1. isolated slab with 5 metal-atom layers built from bulk P21/c ZrO$_2$ in the ($\bar{1}$11) orientation, NH$_3$ uptake: 3 per 44 Å² per face: r2SCAN+rVV10 (remark: not checked against measurements; sensitive to the arrangement of H; the k-mesh can miss a band edge) ionisation energy I (mean of top and bottom faces) 4.52 eV, electron affinity averaged over both surfaces 0.73 eV, computed E$_g$ (counting any surface states) 3.80 eV